{"compound": "C54 titanium disilicide(001)", "system": "film 10.6 angstroms in thickness", "method": "DFT (PBE)", "remark": "doubtful: it includes the strain energy of another functional's geometry", "γ_surf [J/m^2]": 1.88}
{"compound": "Al2NiTa(100)", "space_group": "I-4m2, tetragonal", "system": "film 3.7 angstroms in thickness", "method": "DFT (PBE)", "remark": "doubtful: it includes the strain energy of another functional's geometry", "γ_surf [J/m^2]": 1.74}